DFT results

| Formula | Space group | Case | Functional | Remark | Result |
|---|---|---|---|---|---|
| ordered NaAlS0.5Te0.5Se | C2 | - | DFT (r2SCAN) | without LO-TO splitting | highest phonon wavenumber at q = 0 (without LO–TO splitting) 430 cm^-1 |
| cesium auride oxide | Pm-3m | - | DFT (r2SCAN) | - | density 5.175 g/cc; ⟨dNN⟩ 3.146 Å; a 5.812 Å; ⟨d⟩ from the Cs site to its 2 NNs 2.906 Å |
| Cs2MoOBr5 | I4mm | - | PBEsol+DMFT | - | largest persistent d-electron local moment in the paramagnet 0.938 μ_B; max. d-shell μ_inst 1.762 μ_B |
| MgScSn2 | P4/mmm | - | DFT (r2SCAN) | - | heat of formation -0.4 eV/atom |
| Ca2Ag3La | P4/mmm | - | SCAN+rVV10 | doubtful: it includes the strain energy of another functional's geometry | heat of formation -0.3 eV/atom |
| TiAg2 | Cmmm | - | PET-OMat-S (machine-learned potential) | - | Voigt–Reuss–Hill shear modulus 27.38 GPa; isotropic Young's modulus in the Voigt–Reuss–Hill (VRH) scheme 74.91 GPa; VRH Poisson's ratio 0.368; longitudinal acoustic velocity (polycrystalline average) 3.982 km/s; speed of sound (shear waves, polycrystal) 1.821 km/s; θD^el 234.6 K |
| Co2 Fe1 In4 | I4/mmm | - | DFT-PBEsol | doubtful | bulk modulus K 112 GPa |
| Co1 Fe8 Ni3 | C2/m | - | MEAM (force field) | doubtful: the cell and its end members may not have kept one structure | formation energy referenced to the I4/mmm phases of Fe2Co and Fe2Ni -0.834 meV per atom |
| ordered Hf0.5Zr0.5V5 | C2/m | +1.6% (001) biaxial strain | DFT (r2SCAN) | without LO-TO splitting | highest phonon wavenumber at q = 0 (without LO–TO splitting) 275 cm^-1 |
| Cd3ZnSeTe3 | R3m | - | DFT (LDA) | - | volume 30 A^3/atom |
| cubic perovskite barium metasilicate | - | - | DFT (r2SCAN) | - | minimum optical phonon frequency ω_min at the Γ point (imaginary modes negative) -130.4 cm^-1 |
| Pt3AuZn4 | P4/mmm | - | DFT-PBEsol | - | bulk modulus K 182 GPa |